DFT results

We ran r2SCAN+D3(BJ) on Ga<sub>5</sub>P<sub>2</sub>AsSb<sub>2</sub> in Imm2, No. 44 and found that its directional harmonic mean hole mass ⟨1/m<sub>h</sub>*⟩⁻¹ is 0.127 m_0.
When ScInB2O6 in R-3 is calculated with GGA-PBEsol, the directional harmonic mean hole mass ⟨1/m<sub>h</sub>*⟩⁻¹ is 1.508 m_0.
We ran GGA-PBEsol on Ba2CrNbO6 in Fm-3m (+1.6% uniaxial strain along [111], other dimensions held) (remark: not the ground state; doubtful) and found that its directional harmonic mean hole mass ⟨1/m<sub>h</sub>*⟩⁻¹ is 2.808 m_0.
We ran SCAN+rVV10 on CuAl<sub>3</sub>P<sub>2</sub>S<sub>2</sub> in P-4m2, No. 115 and found that its directional harmonic mean hole mass ⟨1/m<sub>h</sub>*⟩⁻¹ is 0.785 m_0.
When CdZn2HgTe4 in I-4 is calculated with GGA-PBEsol, the directional harmonic mean hole mass ⟨1/m<sub>h</sub>*⟩⁻¹ is 0.106 m_0.
When Cu2NbVO6 in R3 (-1.5% uniaxial strain along [0001]) is calculated with GGA-PBEsol (remark: doubtful), the directional harmonic mean hole mass ⟨1/m<sub>h</sub>*⟩⁻¹ is 2.614 m_0.
When C13H17Br2N5O2Pt in P-1 is calculated with BEEF-vdW (remark: doubtful), the directional harmonic mean hole mass ⟨1/m<sub>h</sub>*⟩⁻¹ is 1.394 m_0.
We ran GGA-PBEsol on calcium hafnate in R-3, No. 148 (remark: doubtful) and found that its directional harmonic mean hole mass ⟨1/m<sub>h</sub>*⟩⁻¹ is 2.084 m_0.
We ran GGA-PBEsol on tetragonal calcium titanate in I4/mcm, No. 140 (uniaxial strain ε = -1.5% along [110]) and found that its directional harmonic mean hole mass ⟨1/m<sub>h</sub>*⟩⁻¹ is 0.663 m_0, its E(ε) − E(0) is 2.334 meV/atom and its uniaxial stress (tension positive) is -4.565 GPa.
When CaTiNb<sub>2</sub>O<sub>8</sub> in I-4m2, No. 119 is calculated with GGA-PBEsol, the directional harmonic mean hole mass ⟨1/m<sub>h</sub>*⟩⁻¹ is 1.481 m_0 and the median energy of optical excitations is 6.169 eV.
When Li<sub>2</sub>SrPH in Cmcm, No. 63 is calculated with GGA-PBEsol, the directional harmonic mean hole mass ⟨1/m<sub>h</sub>*⟩⁻¹ is 0.426 m_0.
We ran DFT-LDA on cubic CaSiO3 perovskite in Pm-3m and found that its directional harmonic mean hole mass ⟨1/m<sub>h</sub>*⟩⁻¹ is 0.857 m_0.
We ran MS1 on Ca<sub>2</sub>ZrO<sub>4</sub> in I4/mmm, No. 139 and found that its directional harmonic mean hole mass ⟨1/m<sub>h</sub>*⟩⁻¹ is 1.452 m_0.
We ran r²SCAN on Sc<sub>6</sub>WO<sub>12</sub> in R-3, No. 148 (uniaxial strain ε = +2% along [1-100]) and found that its directional harmonic mean hole mass ⟨1/m<sub>h</sub>*⟩⁻¹ is 1.119 m_0, its E(ε) − E(0) is 2.419 meV/atom and its uniaxial stress (tension positive) is 3.616 GPa.
We ran BLYP on anti-La2O3-type magnesium nitride ((11-20) biaxial strain, ε<sub>∥</sub> = +3%, ε<sub>⊥</sub> = 0) and found that its directional harmonic mean hole mass ⟨1/m<sub>h</sub>*⟩⁻¹ is 0.365 m_0, its E(ε) − E(0) is 14.62 meV/atom and its mean in-plane normal stress in the tension-positive convention is 6.107 GPa.
We ran GGA-PBEsol on Sr<sub>4</sub>MgSe<sub>5</sub> in I4/mmm, No. 139 and found that its directional harmonic mean hole mass ⟨1/m<sub>h</sub>*⟩⁻¹ is 0.436 m_0.
When NaBrF<sub>6</sub> in R-3m, No. 166 is calculated with HSE (remark: doubtful), the directional harmonic mean hole mass ⟨1/m<sub>h</sub>*⟩⁻¹ is 3.982 m_0.
When Ba<sub>2</sub>Ca<sub>2</sub>SbBiS in I4mm, No. 107 is calculated with r²SCAN (remark: doubtful), the directional harmonic mean hole mass ⟨1/m<sub>h</sub>*⟩⁻¹ is 0.268 m_0.
We ran MS2 on Mg<sub>2</sub>MnSe<sub>3</sub> in Imm2, No. 44 (remark: doubtful) and found that its directional harmonic mean hole mass ⟨1/m<sub>h</sub>*⟩⁻¹ is 0.522 m_0.
We ran r²SCAN on AlNbO4 in P2/c (remark: doubtful) and found that its directional harmonic mean hole mass ⟨1/m<sub>h</sub>*⟩⁻¹ is 2.019 m_0.
We ran r²SCAN on PbZn<sub>3</sub>Se<sub>3</sub>Te in Imm2, No. 44 (at the lattice parameters of CdZn<sub>3</sub>Se<sub>3</sub>Te) (remark: doubtful: the gap is so narrow that the bands may be inverted) and found that its directional harmonic mean hole mass ⟨1/m<sub>h</sub>*⟩⁻¹ is 0.404 m_0.
When Ba<sub>2</sub>TiSnO<sub>6</sub> in P4/mmm, No. 123 (+3.6% [001]/[110] shear strain) is calculated with r²SCAN (remark: doubtful), the directional harmonic mean hole mass ⟨1/m<sub>h</sub>*⟩⁻¹ is 1.168 m_0.
We ran GGA-PBEsol on RbPbRhF<sub>6</sub> in F-43m, No. 216 (under 2 GPa) (remark: doubtful) and found that its directional harmonic mean hole mass ⟨1/m<sub>h</sub>*⟩⁻¹ is 4.901 m_0.
We ran r²SCAN on Sn2TeO5 in P-421c and found that its directional harmonic mean hole mass ⟨1/m<sub>h</sub>*⟩⁻¹ is 3.535 m_0.